Q: What does r2SCAN on HSE06 geometries give for a F_C-V_Si pair in 4H-SiC (4H polytype, charge +2, spin 3/2, on the hexagonal site of Si and the quasi-cubic site of C, about Cs symmetry) (remark: such values missed their lab check; a state with opposed spins is lower; not HSE06's ground state; not corrected for spin contamination; values under 150 MHz may be the supercell's)?
A: The ZFS parameter D (spin-spin only) is 1499 MHz and the magnitude of the zero-field splitting parameter E (spin-spin contribution only) is 1 MHz.